Computed values

According to PET-OMAD-S (machine-learned potential), InB3N4 [R3m] has a cell volume per atom of 7.9 A^3/atom.
At the AM05 level, the lanthanum iridium tin silicide LaIr2SnSi [I4mm] shows a cell volume per atom of 19.3 A^3/atom.
According to PBEsol, ScVB2O6 [R-3] has a cell volume per atom of 9.4 A^3/atom.
According to PBEsol, intermetallic Ni3Au2AgBi2 [Amm2] has a cell volume per atom of 17.1 A^3/atom.
At the LDA level, Hg2PoTe [P4/mmm] shows a cell volume per atom of 27.8 A^3/atom.
According to PBEsol, Mg2Hf2SbAs [Cmcm] ((001) plane strained biaxially by +1%) has a cell volume per atom of 21.5 A^3/atom.
At the r2SCAN level, BeHgZn2Se4 [R3m] shows a cell volume per atom of 22.9 A^3/atom.
At the MACE-MPA-0 (machine-learned potential) level, Ba2AgB2O6 [C2/m] shows a cell volume per atom of 15.0 A^3/atom.